Computed values

1. LaRhGa(11-20) surface (P6₃/mmc), 6.5 Å thick film: r2SCAN (remark: doubtful: the cell's symmetry or starting geometry may have kept it from a lower structure) electron work function 3.4 eV
2. Pd₅Cd (C2/m): PBEsol mean atomic volume 15 Å³/atom
3. BaCoGa₄ (Pmma), neutral Ga antisite on the Co site (Ga(Co)), 24-atom supercell, elemental reference states: optB88-vdW (remark: doubtful: it includes the strain energy of another functional's geometry) defect formation enthalpy ΔHf 0.6 eV
4. PtB (Fmmm): LDA calculated Eg 0.0 eV
5. Sr₂CuO₂ClBr(100) surface (I4mm), 3.9 Å thick film: r2SCAN mean nearest-neighbour (NN) spacing 2.327 angstrom, film thickness (nucleus to nucleus) 5.424 angstrom, minimum distance between any two atoms 1.954 angstrom
6. TaNi2Te2 (Pnma), sheet, 1 layer: HSE06+D3(BJ) density of states within about 0.2 eV of the Fermi energy 0.319 states/eV per atom
7. Ge7SSe2Te4 (Cm): r2SCAN unit cell dimension a 7.711 angstrom, b 4.070 angstrom, unit-cell edge length c 23.42 angstrom
8. MgBi₂O₄(010) surface (C2/m), 8.4 Å thick film: TASK electron affinity χ 1.8 eV
9. WIrCo2, (010) film, about 9 Å thick ({10-10} on the underlying hexagonal axes), with Rh for the outermost Ir: r2SCAN density of states within about 0.2 eV of the Fermi energy 0.607 states/eV per atom, spin polarization near EF -2.03 %, largest atomic spin magnetic moment 1.292 Bohr magnetons
10. Sc3AuAl2 (P4/mmm), (110) surface, 7.2 Å film: r2SCAN+SOC E_surf 1.4 J/m^2
11. Sc₂InAl₂N₅(010) surface (Imm2), 6.6 Å thick film: HSE12 E_vac − E_VBM 4.8 eV
12. Hf₂Ni₄ZnIn(10-10) surface (P-3m1), 3.6 Å thick film: HSE06 density of states within about 0.2 eV of the Fermi energy 0.540 states/eV per atom
13. V₄InC₂Sb (P-6m2): HSE12 density of states within about 0.4 eV of the Fermi energy 0.394 states/eV per atom
14. Nb₃W₄(10-11) surface (R-3m), 7.7 Å thick film: mBEEF density of states within about 0.2 eV of the Fermi energy 0.863 states/eV per atom
15. BaAuO2 (P63/mmc), (11-20) surface, 6.3 Å film: r2SCAN mean nearest-neighbour (NN) spacing 2.072 angstrom, film thickness (nucleus to nucleus) 3.997 angstrom, minimum distance between any two atoms 1.884 angstrom
16. Ca2Al3Si4 (P21), La substituting for Ca (site 1 of 2), 1 in 8: r2SCAN density of states within about 0.4 eV of the Fermi energy 0.344 states/eV per atom